Computed values

Compound & Symmetry & Theory & Remark & Formation energy [eV/atom] \\
\hline
NbMo2O6 & P42/mnm & r2SCAN+rVV10 & doubtful: it includes the strain energy of another functional's geometry & -2.3 \\
Hf$_{2}$IrPtCu$_{2}$Al$_{2}$ & P$\bar{4}$m2 & DFT (PBEsol) & - & -0.7 \\
SnGeS$_{3}$ & P$\bar{3}$1m & r2SCAN+rVV10 & - & -0.4 \\
PdGeS$_{3}$ & C2/m & r2SCAN+rVV10 & - & -0.5 \\
Sc$_{2}$OsCu & P4/mmm & PET-OMat-S (machine-learned potential) & - & -0.4 \\
TiSSe & Pc & PET-OMAD-S (machine-learned potential) & - & -0.9 \\
Hf$_{8}$Co$_{4}$As$_{3}$P & Cm & PET-OMat-S (machine-learned potential) & - & -0.8 \\
Y$_{4}$PSb$_{3}$ & Cmmm & MACE-MPA-0 (machine-learned potential) & - & -1.2 \\